Computed values

Task: estimate the a learned potential, on a structure that the potential relaxed and DFT didn't result for SrPtH3 in I4/mmm.
Answer: mean atomic volume of the structure optimised with a machine-learned potential and not with DFT 11.45 Å³ per atom, E_f (MLIP energy and geometry, not DFT-relaxed) -0.534 eV per atom and energy relative to competing phases from a machine-learning potential, on a geometry optimized with the potential but not with DFT 57 meV per atom

Q: What does r²SCAN give for Zr3TaWN3 in #129?
A: The net magnetic moment μ is 0.00 Bohr magnetons per atom.

Task: estimate the r²SCAN+U+rVV10 result for CrF5 in Pbcm.
Answer: shear modulus 11 GPa and E 27 GPa

Task: estimate the r²SCAN result for Sr3V2MoGe3 in #14 (remark: the magnetic order is undecided).
Answer: maximum local magnetic moment 1.25 μ_B, volume magnetization μ_0M 0.07 T, magnitude of the spin polarisation P at the Fermi energy 34 % and energy of the lowest non-ferromagnetic order relative to the ferromagnetic state 0.0 meV per magnetic atom

Task: estimate the r²SCAN result for TiGe2N4 in #164 (NM calculation).
Answer: calculated density 5.16 g/cm3 and cohesive energy (E_coh) 5.14 eV per atom

Q: What does r²SCAN give for AlTi2N3 in R3m?
A: The calculated density is 4.48 g/cm3, the E_compound − E_competing phases is 144 meV per atom, the cohesive energy (E_coh) is 6.25 eV per atom and the density of states at the Fermi energy is 0.24 per eV per atom.

Q: What does r²SCAN give for Cs3BI6 in P3?
A: The net magnetic moment μ is 0.00 Bohr magnetons per atom.

Q: What does r²SCAN give for the (111) surface of Mg3Fe12Ni8B6 in #225?
A: The E_surf is 2.16 J/m^2.

Task: estimate the r²SCAN+U result for MgPdV2O6 in C2/m (remark: the magnetic order is undecided).
Answer: net magnetic moment μ 0.03 Bohr magnetons per atom

Task: estimate the r²SCAN result for MnCo2B4 in #71.
Answer: magnetisation μ_0M computed with the r²SCAN functional 0.00 T

Task: estimate the r²SCAN result for SrMg5Ge3 in #194.
Answer: formation energy per atom -0.18 eV per atom

Q: What does r²SCAN give for the (210) surface of potassium hexafluoroniobate in #225?
A: The E_surf is 0.13 J/m^2.